DFT results

step in which adsorbed Al(CH₃)₂ and adsorbed CoCl₂ react to give adsorbed Al(CH₃)₂Cl and adsorbed CoCl on Al/Co-terminated CoAl(110) by rev-vdW-DF2 (remark: this method puts whole depositions too far uphill; the program warned about an electronic state) -> reaction energy (each species adsorbed separately) -0.34 eV
AlN(101̄0) surface with every top-layer Al capped by one NH₂ and every top-layer N capped by one H, reaction N-H* + N-AlCl2* → (N)2AlCl* + HCl (later ligand exchange; following N-H* + AlCl3 → N-AlCl2* + HCl; the grafted Al is bonded to one N and two NH2 of the surface), surface cell area 0.93 nm² by rev-vdW-DF2//r²SCAN+rVV10 (remark: not checked against measurements; may be largely strain; other bonds change too) -> reaction energy (to the separated products) 2.89 eV, reaction energy (to the adsorbed products, before desorption) 1.42 eV, desorption energy of the gaseous product 1.47 eV
SiClF(ads) → SiF(ads) + Cl(ads) on hexagonal MoSi₂(101̄1) (Si termination) by RPBE//rev-vdW-DF2 (remark: not checked against measurements) -> reaction energy (each species adsorbed separately) -0.20 eV
otherwise H-covered Si(001)-2×1 at ε∥ = −3.0%, reaction Cl* + H* → HCl(g) (recombinative desorption) with one atom from each of two neighbouring top atoms that aren't dimerised (SiH-Cl and SiH-H), surface cell area 2.22 nm² by rev-vdW-DF2//r²SCAN+rVV10 (remark: not checked against measurements) -> reaction energy (to the separated products) 0.80 eV, reaction energy (to the adsorbed products, before desorption) 0.68 eV, desorption energy of the gaseous product 0.12 eV
reaction Sc(Me-amd)* + H* → Sc* + HMe-amd* on Sc/Si-terminated ScSi(010) (axes c < a < b), HMe-amd: N,N'-dimethylacetamidine, Me-amd: N,N'-dimethylacetamidinate by RPBE//rev-vdW-DF2 (remark: this method puts whole depositions too far uphill; the program warned about an electronic state) -> reaction energy (each species adsorbed separately) 2.06 eV
pristine Ru(0001), reaction [C2H5O]* + Hf(NMe2)4 → NMe2* + [C2H5O]Hf(NMe2)3 (Hf(NMe2)4 = tetrakis(dimethylamido)hafnium) at a full inhibitor layer of ethanol (bound by EtOH → C2H5O* + ½ H2; 5.7 per nm²), less one molecule per cell,, 1.57 nm² surface unit cell by optB88-vdW//r²SCAN+rVV10 (remark: not checked against measurements) -> reaction energy (from the separated reactants to the adsorbed products) -0.46 eV
OH-terminated α-cristobalite SiO₂(101) (single silanols, 4.9 OH/nm²), reaction C3H9OSi* + H* → C3H10OSi at a full inhibitor layer of (dimethylamino)trimethylsilane (bound by SiMe3(NMe2) + H* → SiC3H9* + C2H7N; 2.5 per nm²), 1.63 nm² surface unit cell by optB88-vdW//r²SCAN+rVV10 (remark: r2SCAN+rVV10 missed its lab check on layers' densities and losses) -> reaction energy (to the separated products) 5.20 eV
reaction Al(N(CH3)2)3* → Al(N(CH3)2)2* + N(CH3)2* on Al-terminated θ-CuAl2(001) by rev-vdW-DF2 (remark: this method puts whole depositions too far uphill) -> reaction energy (each species adsorbed separately) 0.05 eV
CH₃CH₂OH* dissociation to CH₃CHOH* + H* at the (111) surface of iridium by rev-vdW-DF2 (remark: not checked against measurements) -> reaction energy (each species adsorbed separately) -0.24 eV
elementary step Al(C₂H₅)₃I* + * → Al(C₂H₅)₂I* + C₂H₅* on Al-terminated Al₃Ti(110) by rev-vdW-DF2 (remark: this method puts whole depositions too far uphill) -> reaction energy (each species adsorbed separately) -0.31 eV
*SiCl₃F → *SiCl₃ + *F on CoSi₂(111) (Si-terminated) by r²SCAN+rVV10//rev-vdW-DF2 (remark: not checked against measurements) -> reaction energy (each species adsorbed separately) -0.61 eV
reaction AlH3* + CuCl* → AlH3Cl* + Cu* on Cu(111) by r²SCAN+rVV10//rev-vdW-DF2 (remark: this method puts whole depositions too far uphill) -> reaction energy (each species adsorbed separately) -0.31 eV